Computed values

* interstitial Be in amorphous Ta₇₅Si₂₅, starting positions at the largest voids, after relaxation, mean over sites: DFT-r2SCAN (remark: not checked against measurements; a learned potential made the glass) solution energy (against bulk Be) 0.13 eV
* orthorhombic NiSi (Pnma), Rh_Si, rich limits from the elemental reference phases or the onset of spontaneous vacancy formation, neglecting secondary compound phases: DFT-r2SCAN (remark: not checked against measurements; may not be converged with the cell's size) solution energy (Ni-rich, Rh from bulk Rh) 0.68 eV, solution energy (Si-rich, Rh from bulk Rh) 1.63 eV
* cubic RuSi (Pm3̄m), vanadium in an interstitial position: PBEsol on r²SCAN geometries (remark: not checked against measurements; the lone guest isn't fully relaxed; it pushes an atom of Si off its site) solution energy (against bulk V) 6.89 eV
* interstitial Si in amorphous Ni₆₀Nb₄₀, starting positions at the largest voids, after relaxation, mean over sites: DFT-r2SCAN (remark: not checked against measurements; a learned potential made the glass) solution energy (against bulk Si) -1.20 eV, solution energy at the easiest hop's saddle (against bulk Si) 0.21 eV
* interstitial Ti in amorphous Al₂O₃, net charge +1, Fermi energy at midgap, cell average over ground-state sites: DD-PBE0 on r²SCAN geometries (remark: not checked against measurements; a learned potential made the glass; charge or spin leaves the guest in some cells; an electronic state is unsure) solution energy (against a free Ti atom) -4.38 eV
* interstitial Ru in amorphous Y₂O₃, charge state 0, averaged over the lowest-energy site in each cell: HSE06 on r²SCAN geometries (remark: not checked against measurements; a learned potential made the glass; the glass settled further in some cells) solution energy (against a free Ru atom) -2.37 eV
* amorphous phase of Hf₂Si₂O₅N₂, one N2 molecule, min.-energy site, 1 cell, d(center–nearest atom) = 2.42 Å in pristine glass, min. contact d(N···O) = 2.57 Å: PBE0-D3(BJ) on r²SCAN+rVV10 geometries (remark: not checked against measurements; a learned potential made the glass) solution energy (from the free gas, negative if bound) 0.30 eV
* orthorhombic TiSi (Pnma), bound Ar–vacancy pair, with the vacancy on the Si site,, Ar surrounded by 5 Ti and 2 Si, including the cost of creating the vacancy, relative to gas-phase Ar and pure elemental Si: RPBE on rescaled r²SCAN geometries (remark: not checked against measurements) solution energy (without zero-point energy) 7.39 eV, solution energy (with zero-point energy from r2SCAN) 7.43 eV
* cubic Ni₃Si (Pm3̄m), bound I–vacancy pair, with the vacancy on the Si site,, I neighboring 12 Ni, incl. Si vacancy formation, μ_I from I2(g), μ_Si from pure Si: RPBE on rescaled r²SCAN geometries (remark: not checked against measurements) solution energy (without zero-point energy) 4.54 eV, solution energy (with zero-point energy from r2SCAN) 4.56 eV
* hexagonal MoP (P6̄m2), Mn_P: optB86b-vdW on r²SCAN geometries (remark: not checked against measurements) solution energy (against bulk Mn and bulk P) 3.23 eV
* cubic HfN (Fm3̄m), Y_Hf, rich limits from the elemental reference phases or the onset of spontaneous vacancy formation, neglecting secondary compound phases: optB86b-vdW on r²SCAN geometries (remark: not checked against measurements) solution energy (Hf-rich, Y from bulk Y) -0.41 eV, solution energy (N-rich, Y from bulk Y) -2.07 eV
* TiC (Fm-3m), interstitial P, most stable site, P takes a site of C and pushes that atom out, P next to 1 C and 6 Ti, host C displaced off the lattice sites, P taken from P2 gas: RPBE on rescaled r²SCAN geometries (remark: not checked against measurements; the lowest interstitial has a host atom off its site, which may take a high barrier to reach; in the undisturbed crystal it would dissolve less, bind to vacancies more strongly and perhaps move faster) solution energy (without zero-point energy) 3.20 eV, solution energy (with zero-point energy from r2SCAN) 3.26 eV
* hexagonal Hf (P6₃/mmc), Cl at a vacancy trap site, vacancy creation plus Cl insertion beside 5 Hf, HCl dissociating to supply Cl and give off H₂: DFT-r2SCAN (remark: not checked against measurements) solution energy (without zero-point energy) 1.62 eV, solution energy (with zero-point energy) 1.62 eV
* TaN (P-62m), B trapped at a vacancy of Ta, the lowest of the inequivalent Ta sites, B next to 2 N, including the vacancy's formation, B taken from B2H6 with release of H2, removed Ta referred to the pure element: r²SCAN+rVV10 on rescaled r²SCAN geometries (remark: not checked against measurements) solution energy (without zero-point energy) 4.36 eV, solution energy (with zero-point energy from r2SCAN) 4.02 eV
* tetragonal Nb₄N₃ (I4/mmm), Au_Nb, lowest of the nonequivalent sites, elemental-reference or zero-vacancy-energy bounds for the rich limits, equilibrium with other compounds disregarded: DFT-r2SCAN (remark: not checked against measurements) solution energy (Nb-rich, Au from bulk Au) 3.52 eV, solution energy (N-rich, Au from bulk Au) 1.89 eV
* tetragonal WSi₂ (I4/mmm), bound N–vacancy pair, with the vacancy on the Si site,, N with 1 Si and 4 W neighbors, incl. Si vacancy formation, μ_N from NH₃ with H₂ as product, μ_Si from pure Si: PBEsol on rescaled r²SCAN geometries (remark: not checked against measurements; vacancy energies converge slowly with the cell's size in this crystal) solution energy (without zero-point energy) 4.55 eV, solution energy (with zero-point energy from r2SCAN) 4.12 eV
* cubic WN (Pm3̄m), Cd_N, rich limits from the elemental reference phases or the onset of spontaneous vacancy formation, neglecting secondary compound phases: DFT-r2SCAN (remark: not checked against measurements) solution energy (W-rich, Cd from bulk Cd) 4.64 eV, solution energy (N-rich, Cd from bulk Cd) 5.60 eV
* trigonal Ta₂C (P3̄m1), Gaᵢ: DFT-r2SCAN (remark: not checked against measurements; it pushes an atom of C off its site) solution energy (against bulk Ga) 5.03 eV
* hexagonal V₂AlC (P6₃/mmc), Ni_C: optB86b-vdW on r²SCAN geometries (remark: not checked against measurements) solution energy (against bulk Ni and diamond) 4.63 eV
* HfB2 (P6/mmm), Mn on Hf's site, rich limits set by the pure elements or spontaneous vacancies, ignoring other compounds: RPBE on r²SCAN geometries (remark: not checked against measurements; may not be converged with the cell's size) solution energy (Hf-rich, Mn from bulk Mn) 2.97 eV, solution energy (B-rich, Mn from bulk Mn) 0.04 eV
* TiSi2 (Fddd), K on Ti's site, rich limits set by the pure elements or spontaneous vacancies, ignoring other compounds: optB86b-vdW on r²SCAN geometries (remark: not checked against measurements) solution energy (Ti-rich, K from bulk K) 7.04 eV, solution energy (Si-rich, K from bulk K) 5.39 eV
* interstitial Rh in amorphous Ge₂As₃Se₅, charge state 0, averaged over the lowest-energy site in each cell: r²SCAN+rVV10 on r²SCAN geometries (remark: not checked against measurements; a learned potential made the glass; charge or spin leaves the guest in some cells; the guest binds to a flaw of the glass in some cells; the glass settled further in some cells) solution energy (against bulk Rh) -0.08 eV, solution energy (against a free Rh atom) -5.86 eV
* MoSi2 (I4/mmm), interstitial O, most stable site, O next to 2 Si and 2 Mo, O taken from H2O with release of H2: r²SCAN+rVV10 on rescaled r²SCAN geometries (remark: not checked against measurements) solution energy (without zero-point energy) 3.57 eV, solution energy (with zero-point energy from r2SCAN) 3.36 eV
* cubic ScAl (Pm3̄m), Be_Al: PBEsol on r²SCAN geometries (remark: not checked against measurements) solution energy (against bulk Be and bulk Al) 0.78 eV
* cubic CoSi₂ (Fm3̄m), In_Si, rich limits from the elemental reference phases or the onset of spontaneous vacancy formation, neglecting secondary compound phases: PBEsol on r²SCAN geometries (remark: not checked against measurements; may not be converged with the cell's size) solution energy (Co-rich, In from bulk In) 1.34 eV, solution energy (Si-rich, In from bulk In) 2.21 eV
* Sb atom dissolved interstitially in amorphous SiBCN with 8% H content, net charge -1, Fermi energy at midgap, cell average over ground-state sites: DFT-r2SCAN (remark: not checked against measurements; the glass is a bond-switching model; the guest binds to a flaw of the glass in some cells; the glass settled further in some cells; charge or spin leaves the guest in some cells; an electronic state is unsure) solution energy (against bulk Sb) 1.46 eV, solution energy (against a free Sb atom) -1.08 eV
* an extra Ir atom in amorphous Y2O3, charge 0, mean over cells' lowest sites: DD-PBE0 on r²SCAN geometries (remark: not checked against measurements; a learned potential made the glass) solution energy (against a free Ir atom) -3.80 eV
* added Fe atom in a-SiCN:H (H content 39 at.%), charge state 0, averaged over the lowest-energy site in each cell: PBEsol on r²SCAN geometries (remark: not checked against measurements; the glass is a bond-switching model) solution energy (against bulk Fe) 2.87 eV, solution energy (against a free Fe atom) -2.79 eV
* hexagonal VN (P6̄m2), Zn_V, rich limits from the elemental reference phases or the onset of spontaneous vacancy formation, neglecting secondary compound phases: DFT-r2SCAN (remark: not checked against measurements; a structure wasn't relaxed in its final electronic state) solution energy (V-rich, Zn from bulk Zn) 4.77 eV, solution energy (N-rich, Zn from bulk Zn) 2.06 eV
* interstitial Ni in amorphous Si₂N₂O, net charge +1, Fermi energy at midgap, cell average over ground-state sites: r²SCAN+rVV10 on r²SCAN geometries (remark: not checked against measurements; a learned potential made the glass; the guest binds to a flaw of the glass in some cells) solution energy (against bulk Ni) 2.01 eV, solution energy (against a free Ni atom) -2.83 eV
* an extra Nb atom in amorphous Cu50Zr50, relaxed from the largest voids, mean over sites: PBEsol on r²SCAN geometries (remark: not checked against measurements; a learned potential made the glass) solution energy (against bulk Nb) 1.01 eV
* tetragonal NbAl₃ (I4/mmm), Ru_Nb: optB86b-vdW on r²SCAN geometries (remark: not checked against measurements) solution energy (against bulk Ru and bulk Nb) 0.62 eV